Computed values

r2SCAN meta-GGA predicts that YZrO3 [C2, no. 5] has a bulk elastic modulus of 168 GPa.
r2SCAN meta-GGA gives NbRh2 [Cmmm] a bulk elastic modulus of 256 GPa.
r2SCAN+D4 predicts that TiSeBr [P21/m, no. 11] has a bulk elastic modulus of 24 GPa.
r2SCAN+rVV10 gives BiSc3Te2 [R-3m, no. 166] a bulk elastic modulus of 68 GPa.
r2SCAN meta-GGA predicts that TiGeSi [Fdd2] has a bulk elastic modulus of 135 GPa.
r2SCAN meta-GGA predicts that Zr4SiN2 [Cmcm, no. 63] has a bulk elastic modulus of 185 GPa.
r2SCAN+D4 gives Ga4Se3S [P63mc, no. 186] a bulk elastic modulus of 32 GPa.
GGA-PBEsol predicts that CrB-type niobium monoboride has a bulk elastic modulus of 279 GPa.